HSE06 predicts that LuIn8As9 (Cm) (close dopant pair) has a shortest Lu–Lu distance of 4.329 Å.